{"formula": "As3Ba2Pt4Sn", "sg": "No. 115", "xc": "r²SCAN", "resistivity times mean free path along worst axis [×10⁻¹⁶ Ω m²]": 33.3}
{"formula": "Ag8Cu", "sg": "No. 139", "xc": "r²SCAN", "mean interband ε2 from 800 to 2500 nm": 2.6}